Simulation summary

At the rev-vdW-DF2 level, the band of the rock of CH3 bonded to N (mixed with the antisymmetric deformation of CH3 bonded to N; N-C stretch of CH3 bonded to N; the highest in wavenumber of 3 such; one mode per cell) at the reacting site after the step O-Hf(C5H5)(NMe2)2* → O-HfH(C5H5)(NMe2)* + MeN=CH2 (earlier: HfCp(NMe2)3 binds at O-H and loses NMe2 as HNMe2) on α-cristobalite SiO2(101) with 4.9 single silanols per nm² (1.6 nm² cell) (remark: not checked against measurements; the product may have lower forms) shows an absolute IR intensity A per cell (E-field perpendicular to the surface) of 7.4 km/mol.
According to PBEsol, the band of the umbrella of GeH3 bonded to Ge (one mode per cell) at the reacting site after the step GeH4(g) → GeH3* + H* (at neighbouring atoms of two dimers in one row (bare Ge and bare Ge)) on bare silicon (001) surface with a 2×1 reconstruction (2.4 nm² cell) (remark: not checked against measurements; the product may have lower forms) has an absolute IR intensity A per cell (E-field perpendicular to the surface) of 110 km/mol.